Computed values

crystal  symmetry  case  functional  result
MgMnTe2  I-42d  -  r2SCAN, for one domain at 0 K  size of the longitudinal piezoelectric coefficient d along c 0.0 pC/N
Pd₁₂W  Im3̄  -  r2SCAN meta-GGA  width of the hyperbolic range of photon energy 0.00 eV; chroma C* 1; lightness L* 81.5; redness a* 0.00; yellowness b* -1; least plasma energy over polarisations 2.33 eV
Ag4Zn3Al2  P-1  -  r2SCAN meta-GGA  density 8.02 g/cm³; energy above competing phases 12 meV/atom; cohesive energy 2.60 eV/atom; states at Fermi level 0.21 per eV per atom
V-phase Ni₄Nb₄Si₇  -  -  r2SCAN meta-GGA  density 6.80 g/cm³; energy above competing phases -9 meV/atom; cohesive energy 5.77 eV/atom; states at Fermi level 0.43 per eV per atom
Zr₇Sc  P6̄m2  spin-orbit: if heavy  phonons alone in r2SCAN, at 300 K  phonon-limited resistivity at 300 K 42.24 μΩ cm; mean free path of electrons at 300 K in r2SCAN, with any correction for spin-orbit coupling 4.7 nm
Ti₃GeO  Cmcm  -  GGA-PBEsol  phonon-limited resistivity at 300 K 52.4 μΩ cm
Nb₆TlTe₃S₅  P6̄  -  r2SCAN+rVV10  volume 20.1 Å³/atom
IrY₃O  Cmcm  -  the Boltzmann equation for a metal (on r2SCAN's electron-phonon coupling, with PBEsol's spin-orbit correction)  mean free path of electrons at 300 K in r2SCAN, with any correction for spin-orbit coupling 4.0 nm; phonon-limited resistivity at 300 K 94.05 μΩ cm; resistivity at 300 K of a square wire 8 nm wide in r2SCAN, with any correction for spin-orbit coupling 79.0 μΩ cm; Drude lifetime of the electrons at 300 K in r2SCAN, with any correction for spin-orbit coupling 11.8 fs; ratio of the highest to the lowest resistivity by direction in r2SCAN, with any correction for spin-orbit coupling 4.41; phonon-limited resistivity at 300 K along the best direction in r2SCAN, with any correction for spin-orbit coupling 63.47 μΩ cm